First-principles data

2H delafossite AlCuO2, temperature: 300, grain: 1000
functional: DFT (r2SCAN)
LTC in the direction of easiest heat flow at 300 K from the phonon Boltzmann equation at the r2SCAN level: 79.73 W/(m·K)
κ_L (avg., isotopically pure, 300 K, r2SCAN-BTE): 64.65 W/(m·K)
four-phonon contribution to the total scattering rate of heat-carrying phonons at 300 K (BTE, r2SCAN): 7.5 %
phonon mean free path at 50% cumulative lattice thermal conductivity at 300 K (BTE, r2SCAN): 74.8 nm
a-axis lattice thermal conductivity at 300 K (r2SCAN, phonon BTE): 55.61 W/(m·K)
κ_lat,b (300 K, BTE, r2SCAN): 55.61 W/(m·K)
lab value: AlCuO2 (delafossite, R-3m): thermal conductivity = 3.5 W/(m K) (298 K, bulk material)

AlGaN2 in P3m1, trigonal, temperature: 300
functional: DFT (r2SCAN)
LTC in the direction of easiest heat flow at 300 K from the phonon Boltzmann equation at the r2SCAN level: 215.46 W/(m·K)
κ_L (avg., isotopically pure, 300 K, r2SCAN-BTE): 202.39 W/(m·K)
four-phonon contribution to the total scattering rate of heat-carrying phonons at 300 K (BTE, r2SCAN): 2.6 %
phonon mean free path at 50% cumulative lattice thermal conductivity at 300 K (BTE, r2SCAN): 537.3 nm
a-axis lattice thermal conductivity at 300 K (r2SCAN, phonon BTE): 215.46 W/(m·K)
κ_lat,b (300 K, BTE, r2SCAN): 215.46 W/(m·K)

half-Heusler ZrCoSb in F-43m, temperature: 300
functional: DFT (r2SCAN)
LTC in the direction of easiest heat flow at 300 K from the phonon Boltzmann equation at the r2SCAN level: 26.31 W/(m·K)
κ_L (avg., isotopically pure, 300 K, r2SCAN-BTE): 27.84 W/(m·K)
four-phonon contribution to the total scattering rate of heat-carrying phonons at 300 K (BTE, r2SCAN): 5.0 %
phonon mean free path at 50% cumulative lattice thermal conductivity at 300 K (BTE, r2SCAN): 43.4 nm
a-axis lattice thermal conductivity at 300 K (r2SCAN, phonon BTE): 26.31 W/(m·K)
κ_lat,b (300 K, BTE, r2SCAN): 26.31 W/(m·K)
lab value: thermal conductivity = 12.6 W/(m K) (half-Heusler, polycrystal, 323 K, lattice part)

Cd2MgAs2 in P42/nmc, tetragonal, temperature: 300
functional: r2SCAN+rVV10
LTC in the direction of easiest heat flow at 300 K from the phonon Boltzmann equation at the r2SCAN level: 1.13 W/(m·K)
κ_L (avg., isotopically pure, 300 K, r2SCAN-BTE): 1.13 W/(m·K)
four-phonon contribution to the total scattering rate of heat-carrying phonons at 300 K (BTE, r2SCAN): 15.5 %
phonon mean free path at 50% cumulative lattice thermal conductivity at 300 K (BTE, r2SCAN): 36.9 nm
a-axis lattice thermal conductivity at 300 K (r2SCAN, phonon BTE): 1.13 W/(m·K)
κ_lat,b (300 K, BTE, r2SCAN): 1.13 W/(m·K)